First-principles data

Y8Si3PTe4 (space group R-3m, no. 166) by v2-sregTM => density of states within about 0.4 eV of the Fermi level 0.217 states/eV per atom
Co5Se8 (space group I-4m2, no. 119), neutral Se_i center, supercell size: 26 atoms by DFT (r2SCAN) => density of states within about 0.4 eV of the Fermi level 0.496 states/eV per atom
MgNi2P2 (space group I4/mmm), Fe substituting for Ni, 1 in 10 by HISS => density of states within about 0.4 eV of the Fermi level 0.271 states/eV per atom
Pt3Ti4ZrSi8 (space group Pm, no. 6) by r2SCAN+rVV10 => density of states within about 0.4 eV of the Fermi level 0.490 states/eV per atom